* Hg$_{4}$MgSTe$_{4}$ (space group I$\bar{4}$m2, #119), -1.5% biaxial strain in the (001) plane: DFT (PBEsol) softest optical mode frequency at q = 0 (negative if unstable) 13.20 cm^-1